Computed values

gas-phase dissociative ionization e⁻ + Fe(acac)2 → Fe(acac) + acac⁺ (rearranged) + 2 e⁻, acac: acetylacetonato by ωB97M-V//ωB97X-D3(BJ) (remark: not checked against measurements; a ground state's spin is unsure) => thermodynamic threshold energy at 0 K 13.19 eV